Calculations on a neutral missing chlorine atom in PbFCl-type BaFCl (calculated in a cell of 24 atoms) with DFT (PBEsol) yield a net spin moment of the cell of 1 μB and a largest spin moment on one atom of 0.016 μB. Calculations on a neutral missing thorium atom in Th$_2$N$_2$Se [I4/mmm, tetragonal] (calculated in a cell of 25 atoms) with DFT (r2SCAN) (remark: doubtful: the moment doesn't fit the electron count, so bands are partly filled on this k-mesh) yield a net spin moment of the cell of 3.561 μB and a largest spin moment on one atom of 0.530 μB.